Calculated properties

formula & symmetry & system & functional & energy per atom referenced to the P42/nmc structure [meV/atom] \\
\hline
rutile-type zirconia & - & - & DFT-PBEsol & 50.40 \\
monoclinic zirconium disulfide & No. 14 & - & DFT (LDA) & -178.8 \\
fluorite titanium dioxide & No. 225 & - & DFT (LDA) & 115.9 \\
tetragonal hafnium disulfide & No. 141 & - & DFT-PBE & -162.6 \\
anatase hafnium oxide & - & - & DFT-PBEsol & -7.26 \\
β-sodium borohydride & No. 137 & started as P-421c & CHGNet 0.3.0+D3(BJ) (machine-learned potential) & 0.000 \\
orthorhombic germanium disulfide & - & - & DFT (LDA) & -14.68 \\
cubic zirconium diselenide & No. 205 & - & GFN1-xTB (tight binding) & -82.07 \\